thorium copper germanide (ThCu₂Ge₂) in P4/nmm, no. 129 | PET-MAD-S 1.6 (machine-learned potential) | softest optical mode frequency at q = 0 (negative if unstable): 25.62 cm⁻¹